Calculated properties

1. gaseous Co(vtms)(CO)(NO), name: carbonyl(nitrosyl)(vinyltrimethylsilane)cobalt: G0W0@ωB97X-D3(BJ)//ωB97X-D3(BJ) (remark: not checked against measurements; spin-contaminated) binding energy of occupied level 31 (counted from the highest, with levels of like energy grouped) 19.1 eV, binding energy of occupied level 32 (counted from the highest, with levels of like energy grouped) 19.3 eV, binding energy of occupied level 33 (counted from the highest, with levels of like energy grouped) 20.6 eV, binding energy of occupied level 34 (counted from the highest, with levels of like energy grouped) 22.1 eV, binding energy of occupied level 35 (counted from the highest, with levels of like energy grouped) 22.2 eV, binding energy of occupied level 36 (counted from the highest, with levels of like energy grouped) 23.0 eV
2. rutile GeO₂ (space group P4₂/mnm, tetragonal), F_{O}–V_{O} center, charge 0, spin 1/2, about C2v symmetry, nucleus: O with 3 Ge at 1.87 to 1.98 Å, 1.98 Å from the atom with the most spin, mean of 2 alike: HSE06 principal ¹⁷O hyperfine value (smallest in size) -14.8 MHz, principal ¹⁷O hyperfine value (middle in size) -14.8 MHz, principal ¹⁷O hyperfine value (largest in size) -20.5 MHz, core-polarization part of the isotropic ¹⁷O hyperfine coupling 1.00 MHz